First-principles data

- the gas-phase reaction CrBr → Cr + Br: PBE0-D3(BJ) d(Cr-Br) to the leaving ligand in the reactant 2.339 Å, total Wiberg-Mayer bond index to the leaving ligand 0.75, compliance-based force constant of the bond that breaks 166 N/m, Bader charge of the leaving ligand in the reactant -0.66 e, vertical electronic dissociation energy (unrelaxed fragments) 326 kJ mol⁻¹